compound & space group & system & theory & remark & ¹⁷⁷Hf HFC principal value A$_{ii}$ (lowest in magnitude) [MHz] & ¹⁷⁷Hf principal hyperfine coupling constant (middle by magnitude) [MHz] & hafnium-177 hyperfine interaction tensor eigenvalue farthest from zero [MHz] \\
\hline
monoclinic HfO2 & P21/c & S on O's site next to Y on Hf's site, charge 0, spin 1/2, on the O site with 3 Hf at a mean 2.08 Å, about C1 symmetry, nucleus: Hf with 7 O at 2.06 to 2.27 Å and 1 S at 2.76 Å, 2.76 Å from the atom with the most spin & HSE06 & this charge is never the stable one; the isotropic part lacks core polarization & -9.90 & -10.6 & -11.1 \\